When TaNb [P4/nmm] is calculated with DFT (LDA) (remark: doubtful: it includes the strain energy of another functional's geometry), the energy relative to the Fd-3m order is -8.011 meV/atom.